With r2SCAN+rVV10, we obtain for K2TlAsS3 (P213) a change of the mean refractive index with pressure of 72.66 10⁻³ per GPa, a largest stress-optic coefficient of 40.46 per TPa, a largest acousto-optic figure of merit for longitudinal sound of 141 10⁻¹⁵ s³/kg and a largest Brillouin figure n⁷p²/ρv of 1605.5 10⁻⁹ m² s/kg.
With r²SCAN, we obtain for KLaF₄ (I4₁/amd) a change of the mean refractive index with pressure of 4.65 10⁻³ per GPa, a largest stress-optic coefficient of 5.19 per TPa, a largest acousto-optic figure of merit for longitudinal sound of 1.32 10⁻¹⁵ s³/kg and a largest Brillouin figure n⁷p²/ρv of 42.4 10⁻⁹ m² s/kg.
Calculations on Cs2BrCl5 (P21/m) with r2SCAN+rVV10 yield a change of the mean refractive index with pressure of 54.34 10⁻³ per GPa, a largest acousto-optic figure of merit for longitudinal sound of 134.21 10⁻¹⁵ s³/kg and a largest Brillouin figure n⁷p²/ρv of 1570.2 10⁻⁹ m² s/kg.
With r2SCAN+rVV10, we obtain for CdIn4I6 (P4/mnc) a change of the mean refractive index with pressure of 135.10 10⁻³ per GPa, a largest stress-optic coefficient of 88 per TPa, a largest acousto-optic figure of merit for longitudinal sound of 854.41 10⁻¹⁵ s³/kg and a largest Brillouin figure n⁷p²/ρv of 4860.4 10⁻⁹ m² s/kg.
With r2SCAN+rVV10, we obtain for Ba₅SrC₁₂O₁₂N₁₂ (P-1) a change of the mean refractive index with pressure of 13.48 10⁻³ per GPa, a largest stress-optic coefficient of 29.7 per TPa, a largest acousto-optic figure of merit for longitudinal sound of 10.2 10⁻¹⁵ s³/kg and a largest Brillouin figure n⁷p²/ρv of 297.9 10⁻⁹ m² s/kg.
With r2SCAN+rVV10, we obtain for Ba₂AsI (R-3m) a change of the mean refractive index with pressure of 35.18 10⁻³ per GPa, a largest stress-optic coefficient of 16.67 per TPa, a largest acousto-optic figure of merit for longitudinal sound of 57.17 10⁻¹⁵ s³/kg and a largest Brillouin figure n⁷p²/ρv of 885 10⁻⁹ m² s/kg.
With r2SCAN+rVV10, we obtain for CsHgIBr₂ (Pmm2) a change of the mean refractive index with pressure of 64.37 10⁻³ per GPa, a largest stress-optic coefficient of 88.2 per TPa, a largest acousto-optic figure of merit for longitudinal sound of 192.21 10⁻¹⁵ s³/kg and a largest Brillouin figure n⁷p²/ρv of 1691.8 10⁻⁹ m² s/kg.
With r2SCAN+rVV10, we obtain for BaTeO₃ (P2₁/m) a change of the mean refractive index with pressure of 15.58 10⁻³ per GPa, a largest stress-optic coefficient of 24.38 per TPa, a largest acousto-optic figure of merit for longitudinal sound of 49.2 10⁻¹⁵ s³/kg and a largest Brillouin figure n⁷p²/ρv of 509.6 10⁻⁹ m² s/kg.
Calculations on Pb₃(AsO₄)₂ (P2₁/c) with r2SCAN+rVV10 yield a change of the mean refractive index with pressure of 15.13 10⁻³ per GPa, a largest stress-optic coefficient of 13.6 per TPa, a largest acousto-optic figure of merit for longitudinal sound of 21.61 10⁻¹⁵ s³/kg and a largest Brillouin figure n⁷p²/ρv of 317.8 10⁻⁹ m² s/kg.
Calculations on CsAuF₃ (I4/mmm) with r2SCAN+rVV10 yield a change of the mean refractive index with pressure of 231.35 10⁻³ per GPa, a largest stress-optic coefficient of 523.8 per TPa, a largest acousto-optic figure of merit for longitudinal sound of 11115.7 10⁻¹⁵ s³/kg and a largest Brillouin figure n⁷p²/ρv of 94788.3 10⁻⁹ m² s/kg.
With r²SCAN, we obtain for Tl₄HgI₄Br₂ (P4/mnc) a change of the mean refractive index with pressure of 102.64 10⁻³ per GPa, a largest stress-optic coefficient of 73.31 per TPa, a largest acousto-optic figure of merit for longitudinal sound of 409.15 10⁻¹⁵ s³/kg and a largest Brillouin figure n⁷p²/ρv of 2169.8 10⁻⁹ m² s/kg.
With r2SCAN+rVV10, we obtain for rock-salt BaS (Fm-3m) a change of the mean refractive index with pressure of 10.92 10⁻³ per GPa, a largest stress-optic coefficient of 13.9 per TPa, a largest acousto-optic figure of merit for longitudinal sound of 8.98 10⁻¹⁵ s³/kg and a largest Brillouin figure n⁷p²/ρv of 347.1 10⁻⁹ m² s/kg.
With r2SCAN+rVV10, we obtain for K₂TiCl₆ (I4/m) a change of the mean refractive index with pressure of 48.18 10⁻³ per GPa, a largest stress-optic coefficient of 49.3 per TPa, a largest acousto-optic figure of merit for longitudinal sound of 81.39 10⁻¹⁵ s³/kg and a largest Brillouin figure n⁷p²/ρv of 704.3 10⁻⁹ m² s/kg.
With r²SCAN, we obtain for CsIO3 (R3m) a change of the mean refractive index with pressure of 42.60 10⁻³ per GPa, a largest stress-optic coefficient of 50.07 per TPa, a largest acousto-optic figure of merit for longitudinal sound of 76.24 10⁻¹⁵ s³/kg and a largest Brillouin figure n⁷p²/ρv of 755.1 10⁻⁹ m² s/kg.
Calculations on CaHfBr₆ (R-3) with r2SCAN+rVV10 yield a change of the mean refractive index with pressure of 35.19 10⁻³ per GPa, a largest stress-optic coefficient of 6.07 per TPa, a largest acousto-optic figure of merit for longitudinal sound of 35.7 10⁻¹⁵ s³/kg and a largest Brillouin figure n⁷p²/ρv of 452.3 10⁻⁹ m² s/kg.
With r2SCAN+rVV10, we obtain for Li3BN2 (P42/mnm) a change of the mean refractive index with pressure of 3.01 10⁻³ per GPa, a largest stress-optic coefficient of 3.8 per TPa, a largest acousto-optic figure of merit for longitudinal sound of 0.33 10⁻¹⁵ s³/kg and a largest Brillouin figure n⁷p²/ρv of 79.7 10⁻⁹ m² s/kg.